HSE06 predicts that BeHg4Te5 (I-4) has a hole effective mass m_h* harmonically averaged over directions of 0.129 m₀.
optPBE-vdW predicts that CaCsSCl (R3m) (remark: doubtful) has a hole effective mass m_h* harmonically averaged over directions of 1.814 m₀.
vdW-DF2 predicts that GaH12NSn3 (R3m) has a hole effective mass m_h* harmonically averaged over directions of 1.654 m₀.
r²SCAN+D3(BJ) predicts that HfPt2S2Se4 (Cm) has a hole effective mass m_h* harmonically averaged over directions of 0.988 m₀.
r2SCAN gives Cs2Rb2OAt2 (I4/mmm) (remark: doubtful) a hole effective mass m_h* harmonically averaged over directions of 1.640 m₀.
PBEsol gives CdMg2S6Zn3 (P3m1) (remark: doubtful) a hole effective mass m_h* harmonically averaged over directions of 0.633 m₀.
r2SCAN predicts that AuKSe2Zn (Cmme) has a hole effective mass m_h* harmonically averaged over directions of 0.378 m₀ and a highest phonon frequency at q = 0 for the cell used in the calculation of 226.2 1/cm.
r2SCAN predicts that Al3Mg2O8Sc (Cm) (remark: doubtful) has a hole effective mass m_h* harmonically averaged over directions of 1.654 m₀.
MGGAC predicts that AgAl3Bi2Te2 (P-4m2) has a hole effective mass m_h* harmonically averaged over directions of 0.255 m₀.
PBEsol predicts that KRbSe4SrZn2 (Cm) has a hole effective mass m_h* harmonically averaged over directions of 0.728 m₀, a modulus of rigidity (Hill average) of 13.75 GPa, a modulus of elasticity (Hill average) of 34.48 GPa, a VRH Poisson's ratio of 0.254 and a longitudinal sound velocity v_l (polycrystalline) of 3.108 km/s.
PBEsol predicts that BaPtF6 (R-3m) (remark: doubtful) has a hole effective mass m_h* harmonically averaged over directions of 6.915 m₀.
r2SCAN predicts that Al2Se5 (I4/m) has a hole effective mass m_h* harmonically averaged over directions of 0.842 m₀, a modulus of rigidity (Hill average) of 24.19 GPa, a modulus of elasticity (Hill average) of 54.58 GPa, a stiffness matrix element C11 of 54.52 GPa and a stiffness matrix element C12 of -9.88 GPa.
mBEEF predicts that As4CaMg5 (P-3m1) has a hole effective mass m_h* harmonically averaged over directions of 0.300 m₀.
r2SCAN gives AlGa4P6Sc (P3m1) a hole effective mass m_h* harmonically averaged over directions of 0.351 m₀.
r²SCAN+rVV10 predicts that Bi2Pb3S6 (R-3m) has a hole effective mass m_h* harmonically averaged over directions of 2.807 m₀.
mBEEF gives YBiO2Se (Cmcm) a hole effective mass m_h* harmonically averaged over directions of 0.645 m₀ and a ΔH_mix relative to Bi2O2Se (I4/mmm) and Y2O2Se (I4/mmm) of 9.976 meV atom⁻¹.